First-principles data

PBEsol run on BaMg2SbBi (space group P3m1) finished: elastic constant C13 = 21.99 GPa, elastic constant C33 = 64.33 GPa, elastic constant C44 = 27.44 GPa, Voigt-Reuss-Hill Poisson ratio ν_VRH = 0.235, aggregate compressional wave velocity VP = 3.633 km s⁻¹, S-wave velocity of the polycrystalline material = 2.139 km s⁻¹
LDA run on sodium lithium telluride (NaLiTe) (space group P4/nmm) finished: elastic constant C13 = 18.13 GPa, elastic constant C33 = 45.88 GPa, elastic constant C44 = 15.42 GPa, Voigt-Reuss-Hill Poisson ratio ν_VRH = 0.257, aggregate compressional wave velocity VP = 3.635 km s⁻¹, S-wave velocity of the polycrystalline material = 2.080 km s⁻¹
HSE06 run on HfAg2 (space group P6/mmm) finished: elastic constant C13 = 59.63 GPa, elastic constant C33 = 189.6 GPa, elastic constant C44 = 28.03 GPa, Voigt-Reuss-Hill Poisson ratio ν_VRH = 0.328, aggregate compressional wave velocity VP = 3.800 km s⁻¹, S-wave velocity of the polycrystalline material = 1.921 km s⁻¹
PBEsol run on Pd-Au-Ni-Sn compound PdAuNiSn (space group P3m1) finished: elastic constant C13 = 95.81 GPa, elastic constant C33 = 223.6 GPa, elastic constant C44 = 30.35 GPa, directionally averaged bare plasma frequency = 4.758 eV, ab-plane unscreened plasma frequency = 4.999 eV, unscreened plasma frequency along c = 4.236 eV
PBEsol run on radium strontium bromide (Ra2SrBr6) (space group P-62m) finished: elastic constant C13 = 22.85 GPa, elastic constant C33 = 44.76 GPa, elastic constant C44 = 16.73 GPa, Voigt-Reuss-Hill Poisson ratio ν_VRH = 0.310, aggregate compressional wave velocity VP = 2.982 km s⁻¹, S-wave velocity of the polycrystalline material = 1.563 km s⁻¹
PBEsol run on lanthanum gallium telluride (La2GaTe) (space group R-3m) finished: elastic constant C13 = 48.01 GPa, elastic constant C33 = 82.47 GPa, elastic constant C44 = 45.90 GPa, directionally averaged bare plasma frequency = 2.705 eV, ab-plane unscreened plasma frequency = 3.071 eV, unscreened plasma frequency along c = 1.757 eV
PBEsol run on Ta-Ru-Co compound TaRu3Co2 (space group P-6m2) finished: elastic constant C13 = 175.9 GPa, elastic constant C33 = 495.9 GPa, elastic constant C44 = 69.77 GPa, maximum local spin moment = 1.000 μ_B, Voigt-Reuss-Hill Poisson ratio ν_VRH = 0.351, aggregate compressional wave velocity VP = 5.577 km s⁻¹
PBEsol run on Mg4SSeTe2 (space group P3m1) finished: elastic constant C13 = 30.57 GPa, elastic constant C33 = 64.21 GPa, elastic constant C44 = 10.87 GPa, Voigt-Reuss-Hill Poisson ratio ν_VRH = 0.360, aggregate compressional wave velocity VP = 4.193 km s⁻¹, S-wave velocity of the polycrystalline material = 1.960 km s⁻¹
HSE06 run on CuRh3 (space group I4/mmm) finished: elastic constant C13 = 185.6 GPa, elastic constant C33 = 368.8 GPa, elastic constant C44 = 148.9 GPa, Voigt-Reuss-Hill Poisson ratio ν_VRH = 0.296, aggregate compressional wave velocity VP = 5.851 km s⁻¹, S-wave velocity of the polycrystalline material = 3.150 km s⁻¹
HSE06 run on Y-Ni-Zn compound YNi2Zn (space group R-3m) finished: elastic constant C13 = 54.47 GPa, elastic constant C33 = 124.0 GPa, elastic constant C44 = 29.49 GPa, Voigt-Reuss-Hill Poisson ratio ν_VRH = 0.321, aggregate compressional wave velocity VP = 4.557 km s⁻¹, S-wave velocity of the polycrystalline material = 2.342 km s⁻¹
PBEsol run on CaMg5As4 (space group P-3m1) finished: elastic constant C13 = 28.73 GPa, elastic constant C33 = 91.05 GPa, elastic constant C44 = 32.59 GPa, Voigt-Reuss-Hill Poisson ratio ν_VRH = 0.264, aggregate compressional wave velocity VP = 5.255 km s⁻¹, S-wave velocity of the polycrystalline material = 2.977 km s⁻¹
PBEsol run on InGaB2N4 (space group I-42m) finished: elastic constant C13 = 167.5 GPa, elastic constant C33 = 446.6 GPa, elastic constant C44 = 157.5 GPa, Voigt-Reuss-Hill Poisson ratio ν_VRH = 0.255, empirical Vickers hardness estimate = 21.12 GPa, aggregate compressional wave velocity VP = 8.452 km s⁻¹